Simulation summary

| Crystal | Space group | System | Theory | Result |
|---|---|---|---|---|
| monoclinic AlBAs2 | C2/m, no. 12 | - | rVV10 | enthalpy of formation 0.01 eV/atom |
| trigonal MgZnAsF | P3m1, no. 156 | at 2 GPa | HSE06@PBE | calculated energy band gap 1.42 eV |